DFT results

## hexagonal Y3Sc3RuBi2 (P-62m)
r²SCAN+rVV10 results
number of 6s electrons per bismuth atom in filled states: 1.6
occupied Bi 6s band centre relative to E_F: -11.52 eV
number of 6p electrons per bismuth atom in filled states: 3.9
occupied Bi 6p band centre relative to E_F: -3.13 eV